Calculated properties

[LDA] perovskite magnesium metagermanate (Pnma, No. 62), (001) surface, 9.9 Å film: ionization energy = 6.98 eV
[r2SCAN+rVV10] MgCd2Te3 (Imm2, No. 44), (010) surface, 6.9 Å film: ionization energy = 5.79 eV
[HSE06] orthorhombic vanadium pentoxide (Pmmn, No. 59), (010) surface, 11.5 Å film: ionization energy = 7.63 eV
[vdW-DF-C09] Hf2ZrSe6 (C2/m, No. 12), two-dimensional crystal, 2 layers: ionization energy = 5.61 eV
[PBEsol] In2S3 (R-3c), (0001) surface, 11.7 Å film: ionization energy = 6.76 eV
[HSE06+D3(BJ)] aluminum hydride (Pnnm, No. 58), (010) surface, 7.3 Å film (remark: doubtful: the cells may differ in a second way, such as a distortion that only some of them made, so their differences needn't come from the stated change): ionization energy = 7.85 eV
[PBEsol] Ga2AlPAs2 (I-4m2), (100) surface, 7.9 Å film: ionization energy = 5.20 eV
[HSE06@PBE] BSbO4 (I-4, No. 82), (100) surface, 12.0 Å film: ionization energy = 7.70 eV
[PBEsol] MgZnO2 (P3m1), (11-20) surface, 8.2 Å film: ionization energy = 5.76 eV
[HSE06@PBE] CdAs (Pbca), (001) surface, 4.1 Å film: ionization energy = 4.98 eV
[PBEsol] ordered Ge0.5Si0.5O2 (P21/c, No. 14), (001) surface, 9.4 Å film: ionization energy = 7.18 eV
[HSE06@PBE] BN (F-43m), (110) surface, 7.6 Å film: ionization energy = 7.49 eV
[HSE06@PBE] lead bromide (Pnma, No. 62), two-dimensional crystal, 3 layers: ionization energy = 7.44 eV
[HSE03] ordered PbS0.5Se0.5 (R-3m, No. 166), (11-20) surface, 8.6 Å film: ionization energy = 5.08 eV
[PBE+D4] roquesite (copper indium sulfide), (110) surface, 3.9 Å film: ionization energy = 5.35 eV; vs measured: CuInS2 (I-42d): ionisation energy 5.05 eV
[PBE+D3(BJ)] InGaNAs (P3m1, No. 156), (11-20) surface, 3.8 Å film: ionization energy = 5.33 eV
[PBE+D3] zinc selenide, (110) surface, 4.0 Å film: ionization energy = 5.90 eV; vs measured: ionisation energy 6.82 eV ((110) face, photothreshold)
[r2SCAN+D3(BJ)] ordered AlTe0.5Se0.5 (R3m, No. 160), two-dimensional crystal, 2 layers (remark: doubtful): ionization energy = 5.63 eV
[r²SCAN] GeHfO3, two-dimensional crystal: ionization energy = 6.11 eV
[PBEsol] MoWP2Br2, two-dimensional crystal (remark: doubtful): ionization energy = 3.37 eV
[vdW-DF-cx] GeAsSe, two-dimensional crystal: ionization energy = 5.75 eV
[PBE+D3(BJ)] lautite (CuAsS) (Pnma, No. 62), (010) surface, 3.8 Å film: ionization energy = 5.03 eV
[PBEsol] ordered W0.5Mo0.5Te2 (Cm, No. 8), two-dimensional crystal, 2 layers (remark: doubtful): ionization energy = 4.78 eV
[revTPSS] MgSnP2 (I-42d), (110) surface, 6.3 Å film: ionization energy = 5.39 eV